formula, space group, system, functional, average distance between Au and its 2 nearest neighbours [Å], average distance between Ag and its 2 nearest neighbours [Å]
AuAgP2O4, Pm, "m/n superlattice, m = 1, n = 1", HSE06+D3, 2.169, 2.210